DFT results

RPBE at r²SCAN's lattice run on Cu2O (Pn-3m), Cl on O's site next to N on O's site, charge 0, Cs symmetry (remark: the structure may be metastable in r2SCAN) finished: average N–Cu bond length over 4 bonds to the defect N = 1.846 Å